Calculated properties

When gaseous TiCl4(NCMe) (name: (acetonitrile)tetrachlorotitanium) is calculated with ωB97X-D3(BJ), the shortest Ti–Cl bond length (central atom to ligand) is 2.184 Å, the longest Ti(center)–Cl(ligand) distance is 2.195 Å, the Ti-N internuclear distance is 2.294 Å, the smallest chlorine–titanium–chlorine angle is 98 deg, the largest chlorine–titanium–chlorine bond angle is 118 deg and the smallest chlorine–titanium–nitrogen angle is 82 deg.
We ran PBEsol ΔSCF on r²SCAN+rVV10 geometries on a surface Ru atom (bonded to 9 Ru, and to Sn of the adsorbate; level with the adsorbate-free surface's top heavy atom) beside reacted Sn(NMe2)4 (split into C6H18N3Sn (on Ru) and C2H6N (on Ru)) on bare Ru(0001) (coverage 0.99 per nm²) (remark: its lab check passed, but had no case like this; other products may be lower) and found that its Ru 3d5/2 BE (vs. EF, one-point calibration to experiment) is 279.64 eV and its Ru 3d5/2 chemical shift referenced to the substrate's own Ru 3d5/2 line is -0.35 eV.
When AsH3 adsorbed on H/Si(100)-(2×1) at one H per dimer atom (supercell area 1.18 nm², p_gas = 10 Pa) is calculated with transition-state theory on optB88-vdW//r²SCAN+rVV10 (remark: not checked against measurements), the log10 θ_mol,eq (fractional, non-reactive) at 250 °C is -8.6.
We ran ωB97M-V//ωB97X-D3(BJ) on gaseous MoBr3 (name: molybdenum tribromide) (remark: not checked against measurements) and found that its vertical ionization energy is 9.00 eV, its adiabatic ionization potential is 8.84 eV, its vertical electron affinity EA_v is 2.13 eV, its adiabatic EA is 2.79 eV and its VDE of the anion is 3.32 eV.
When an O atom (bonded to 2 In and 1 Zn; 2.87 Å from the defect) at an O vacancy (charge 0; the missing O was bonded to 3 In; nearest metals In at 2.0 Å, In at 2.1 Å, In at 2.3 Å, In at 2.9 Å and Zn at 3.2 Å) in amorphous mixed oxide of indium, gallium and zinc in the atomic proportions 10:1:1 is calculated with LAK on r²SCAN geometries (remark: such values missed their lab check; a learned potential made the glass; it may ionize in a larger cell), the nuclear quadrupole coupling constant C_Q of ¹⁷O is 4.31 MHz.
When the recoil ejection of Si from the surface of NH2/NH-terminated amorphous Si3N4 after structural rearrangement (individual trajectory of silicon recoiling perpendicularly outward from 3.29 Å below the slab's highest atom, initial kinetic energy 19.35 eV, 4 Si–N bonds to the surface, 0 K, 1.16 nm² cell) is calculated with r²SCAN molecular dynamics (remark: a learned potential made the glass), the potential energy gained by the system at time 46.57 fs is 13.56 eV, the potential energy gained by the system at time 58.57 fs is 14.80 eV, the potential energy gained by the system at time 73.53 fs is 15.27 eV and the potential energy gained by the system at time 89.9 fs is 15.41 eV.
When an O atom (of a hydroxyl; neighbours Zn at 1.97 Å (which has 5 O), In at 2.13 Å (6 O); H at 0.984 Å; 0.98 Å from the defect) at interstitial H (charge +1; as a hydroxyl; nearest metals Zn at 2.3 Å, In at 2.6 Å, Ga at 2.6 Å, Zn at 2.7 Å and In at 3.0 Å) in amorphous InGaZnO4 cooled from the melt at 270 K/ps (1 eV broadening applied, energy calibrant: measured ZnO peak) is calculated with LAK with a full core hole on r²SCAN geometries (remark: not checked against measurements; a learned potential made the glass), the O K-edge absorption cross section at the 1st of 4 peaks is 0.71 Mb, the maximum cross-section σ_max of O K-edge absorption peak 2 of 4 is 0.99 Mb, the O K-edge absorption cross section at the 3rd of 4 peaks is 1.17 Mb and the maximum cross-section of the 4th of 4 peaks in the O K-edge absorption spectrum is 0.43 Mb.
We ran DFT-r2SCAN on an O atom (bonded to 3 In; 2.76 Å from the defect) at an O vacancy holding one H (charge +1; as H on metal; the missing O was bonded to 3 In; nearest metals In at 2.0 Å, In at 2.1 Å, In at 2.2 Å, In at 3.7 Å and In at 3.7 Å) in amorphous In-Ga-O with In:Ga = 3:1 (remark: such values missed their lab check; a learned potential made the glass) and found that its nuclear quadrupole coupling constant C_Q of ¹⁷O is 6.18 MHz and its EFG tensor asymmetry is 0.07.
When YB2C2 (P4/mbm) (r2SCAN structure) is calculated with DFT-HSE06, the ballistic conductance per unit area across the (001) plane is 0.545 ×10¹⁵ S/m², the ballistic conductance per unit area across the (100) plane is 0.498 ×10¹⁵ S/m², the ballistic conductance per unit area across the (110) plane is 0.502 ×10¹⁵ S/m², the ballistic conductance per unit area across the (101) plane is 0.507 ×10¹⁵ S/m² and the ballistic conductance per unit area across the (111) plane is 0.511 ×10¹⁵ S/m².
We ran r²SCAN+rVV10 on B-doped tetragonal (P42/nmc) Hf0.5Zr0.5O2 with B on 12.5% of cation sites and compensating vacancies on 3.12% of O sites (stress-free, Hf14Zr14B4O62 SQS supercell, one configuration) (remark: not checked against measurements; the tetragonal cell is distorted, and is tetragonal only on average; the cell is held, and may deform if free) and found that its mean electronic dielectric constant is 4.69.
When the reaction benzaldehyde → C7H6O(CH3)* (in which the surface's Si-C bond parts, with what it took from the surface in brackets) on methylated a-SiO2 (SiOCH model) with 2.8 Si-CH3 and 1.4 OH per nm² (1.45 nm² supercell) is calculated with optB88-vdW//r²SCAN+rVV10 (remark: r2SCAN+rVV10 missed its lab check on barriers; one patch of a glass that a learned potential made; the slab may have a lower form), the transition-state energy relative to the separated reactants is 2.02 eV.
We ran DFT (LDA) on Ca/Ti co-doped rocksalt GaN with 25% Ca and 25% Ti on the cation sites (stress-free, Ga24Ca12Ti12N48 SQS supercell, one configuration) (remark: the same calculation in r2SCAN+rVV10 missed its lab check) and found that its energy above the wurtzite phase is 200.8 meV per formula unit.
We ran ωB97M-V//ωB97X-D3(BJ) on the gas-phase dissociation AlHMe⁺ → AlMe⁺ + H (remark: not checked against measurements) and found that its reaction energy for dissociation at 0 K is 3.12 eV.
When H on Se's site in orthorhombic Sb2Se3 (Pnma) (on the 4c site with 3 Sb neighbours at a mean 2.87 Å, with the pure elements as reservoirs) is calculated with rev-vdW-DF2 with HSE06 band edges (remark: not checked against measurements), the defect formation energy E^f for a mid-gap Fermi level is 1.31 eV and the favoured charge state with the Fermi energy at the middle of the band gap is 1 e.
We ran DFT-r2SCAN on the 10 O atoms (those within 4 Å of the defect) at an O vacancy (charge +2; the missing O was bonded to 3 In and 1 Zn; nearest metals In at 2.1 Å, In at 2.2 Å, Zn at 2.3 Å, In at 2.7 Å and Zn at 3.2 Å) in amorphous In-Zn-O with In:Zn = 2:1 (remark: not checked against measurements; a learned potential made the glass; includes a lasting rearrangement of the glass; without the cell's charged background, about 0.2 eV higher per unit of positive charge) and found that its mean O 1s binding energy shift in the initial-state approximation, relative to the same atoms without the defect is 0.20 eV.
When the initial uptake of WCl5 after the inhibitor acetylacetone (enol) (100 Pa; a full layer wherever it stays) on pristine TiN(100) against an amorphous SiO2 surface carrying 4.1 OH groups per nm² (p_precursor = 10 Pa) is calculated with transition-state theory on rev-vdW-DF2//r²SCAN+rVV10 (no better than guessing on published processes) (remark: this method missed its lab check on sticking probabilities; first steps on ideal surfaces, not a film's selectivity; one patch of a glass that a learned potential made; the limits are for a further step that takes 1 s or no time; the slab has a lower form; this approach missed its lab check on selectivity), the lower-bound log₁₀ uptake-rate ratio, TiN(100)/SiO2, at 250 °C is -14.5, the lower-bound log₁₀ uptake-rate ratio, TiN(100)/SiO2, at 400 °C is -11.8, the lower-bound log₁₀ uptake-rate ratio, TiN(100)/SiO2, at 550 °C is -11.3, the upper bound of the log10 uptake-rate ratio of TiN(100) to SiO2 at 250 °C is -9.7, the upper bound of the log10 uptake-rate ratio of TiN(100) to SiO2 at 400 °C is -8.0 and the upper bound of the log10 uptake-rate ratio of TiN(100) to SiO2 at 550 °C is -7.0.
When ScI2 adsorbed on the Al/Sc-terminated Al3Sc(111) surface is calculated with rev-vdW-DF2, the closest Sc(ads)–Al(surf) contact is 2.74 Å, the closest I(ads)–Sc(surf) contact is 3.01 Å and the Sc–I bond distance in the adsorbate is 2.81 Å.
When N at an interstitial site in ordered Hf0.5Zr0.5O2 (Pc) (polar orthorhombic phase, Hf and Zr in alternate (001) planes, charge +2, spin 1/2, about C1 symmetry, nucleus: N with 2 O at 1.31 to 1.37 Å, 1 Zr at 2.16 Å and 1 Hf at 2.37 Å, part of the defect and with the most spin) is calculated with DFT-HSE06, the ¹⁴N principal hyperfine coupling constant (smallest in magnitude) is 0.83 MHz, the nitrogen-14 hyperfine interaction tensor eigenvalue with the middle absolute value is 2.08 MHz, the largest-magnitude principal value of the ¹⁴N hyperfine tensor is 111 MHz and the core-polarization contribution to the ¹⁴N isotropic hyperfine coupling constant is -36.1 MHz.
When the reaction In (adatom) + Al (top layer) → In (top layer) + Al (adatom) (incorporation of an adatom) on clean (10-10) surface of AlN (1.23 nm² surface cell) is calculated with r²SCAN+rVV10, the avg. In-substrate bond distance (adatom) is 3.01 Å.
We ran HSE06 on r²SCAN geometries on a Zn atom (bonded to 4 O; 3.70 Å from the defect) at an O vacancy holding two H (charge +2; as one H on metal and a hydroxyl; the missing O was bonded to 1 Ga and 3 Zn; nearest metals Ga at 1.7 Å, Zn at 2.0 Å, Zn at 2.1 Å, Zn at 2.4 Å and Ga at 3.3 Å) in amorphous mixed oxide of indium, gallium and zinc in the atomic proportions 1:3:6 (remark: such values missed their lab check; a learned potential made the glass; includes a lasting rearrangement of the glass) and found that its ⁶⁷Zn quadrupole coupling C_Q (eQV_zz/h) is -19.0 MHz.
When an O atom (bonded to 4 In; 3.58 Å from the defect) at interstitial H (charge -1; as a hydroxyl; nearest metals In at 2.7 Å, In at 2.9 Å, In at 2.9 Å, In at 3.0 Å and In at 3.2 Å) in amorphous In2O3 is calculated with LAK on r²SCAN geometries (remark: such values missed their lab check; a learned potential made the glass; the structure isn't a minimum in HSE06; it may ionize in a larger cell; metals trap two of the electrons, and in HSE06 such forms are almost never as stable as charge +1; includes a lasting rearrangement of the glass), the nuclear quadrupole coupling constant C_Q of ¹⁷O is 2.75 MHz.
When *Nb(CH3)3Cl2 + *SiCl3 → *Nb(CH3)3Cl + *SiCl4 on Si-terminated NbSi2(10-12) is calculated with r²SCAN+rVV10//rev-vdW-DF2 (remark: this method puts whole depositions too far uphill), the reaction energy with each species adsorbed separately is 0.30 eV.
When the Si vacancy in Ta2Si (I4/mcm) is calculated with DFT-r2SCAN, the defect relaxation volume (96-site supercell) is -6.2 Å^3.
When the reaction [C6H13S]* + MoCl5 → Cl* + [C6H13S]MoCl4 at a full inhibitor layer of hexanethiol (bound by HexSH + OH* → C6H13S* + H2O; 4.5 per nm²) on amorphous Al2O3 surface bearing 7.2 OH groups per nm² (1.11 nm² supercell) is calculated with HSE06-D3(BJ)//r²SCAN+rVV10 (remark: not checked against measurements; from a constrained structure, not a true saddle; its electronic state is in doubt; one patch of a glass that a learned potential made; the slab has a lower form; the top may be a constrained point on the way into the layer), the transition-state energy relative to the separated reactants is 0.18 eV.
We ran r²SCAN+rVV10 on rescaled PBEsol geometries on silver as a solute on the (111) face of Ni (Fm-3m) (vicinal (332) face without reconstruction, 11.3 Å terraces separated by close-packed B ledges (triangular microfacets), one ledge-attached Ag adatom per 7.3 Å of ledge) and found that its μ(Ag) is 0.0 μ_B.
When Sr3Ti2O7 in the Ruddlesden-Popper structure ((001) film clamped to the lattice of SrMoO3, space group Cmc21, the ideal Ruddlesden-Popper cell's axes a ≤ b) is calculated with DFT-PBEsol (remark: not checked against measurements; functionals give different space groups), the mean Ti polar displacement ⟨ua⟩ is 0.070 Å, the b component of the average Ti polar displacement is 0.070 Å and the mean polar displacement Δ_Ti along c is 0.000 Å.
When Cu (Fm-3m) (under a constant hydrostatic pressure of 8 GPa, in tension along [111], other stresses relaxed, stress and strain counted from the hydrostatic state) is calculated with DFT-PBEsol (remark: not checked against measurements; in r2SCAN an instability sets in before the peak), the ideal tensile strength (first maximum of the true stress) is 33.2 GPa and the engineering strain corresponding to the ideal tensile strength is 25 %.
When Cu_W substitutional defect in amorphous W50Si20N30 (averaged over sites) is calculated with DFT-r2SCAN (remark: not checked against measurements; a learned potential made the glass; the glass settled further at some sites), the substitutional defect formation energy (bulk Cu and bulk W reservoirs) is 1.04 eV.
We ran r²SCAN+rVV10 on the reaction Ge-O + H2O → Ge-OH + H-O of one molecule with one Ge-O bond in a-GeO2 (product state for one 1.75 Å Ge–O bond chosen for a low-energy transition state, attacked Ge bonded to 4 O, leaving O bonded to 2 Ge with a bond angle of 126°) (remark: a learned potential made the glass) and found that its q_Bader(attacked Ge) is 2.53 e, its q_Bader(leaving O) is -1.22 e, its partial charge (Bader) on the molecule's O is -1.25 e and its partial charge (Bader) on the transferred H is 0.63 e.
We ran RPBE on rescaled r²SCAN geometries on a free-standing 1.09 nm diameter [110] nanowire of Nb (Im-3m) (24 atoms per repeat, 300 K, current along the wire) (remark: not checked against measurements; functionals differ widely on its moments; the k-mesh may miscount a channel) and found that its ballistic conductance for a Fermi level shift of -0.2 eV is 9.99 G₀, its ballistic conductance for a Fermi level shift of -0.1 eV is 10.5 G₀, its ballistic conductance for a Fermi level shift of +0.1 eV is 10.7 G₀ and its ballistic conductance for a Fermi level shift of +0.2 eV is 10.1 G₀.
We ran transition-state theory on r²SCAN+rVV10 on the reaction SiMe2(tBu)(NMe2) → SiMe2(tBu)* + NMe2* (with further changes of bonds; SiMe2(tBu)(NMe2) = (tert-butyl)(dimethylamino)dimethylsilane) on amorphous HfO2 with 6.7 OH per nm² (1.19 nm² cell, gas at 10 Pa) (remark: this method missed its lab check on sticking probabilities; a lower path may exist; one patch of a glass that a learned potential made; with estimated vibrations) and found that its log10(A / s⁻¹) for the reaction from the adsorbed state at 250 °C is 11.0 and its common logarithm of the forward reaction rate coefficient (per second, from the adsorbed state) at 250 °C is -9.2.
We ran r²SCAN+rVV10 on the added Ir atom (originally bonded to 3 Ir) carrying 2 hfac on Ir(111) surface with an adatom (1.59 nm² surface cell) and found that its Bader partial charge on the iridium atom is 1.08 e, its Σq_Bader over the ligands is -2.21 e, its Δz of the Ir atom (positive outward) is 0.55 Å, its shortest Ir-surface bond distance, d_min is 2.58 Å and its number of surface atoms still bonded to the Ir atom is 1.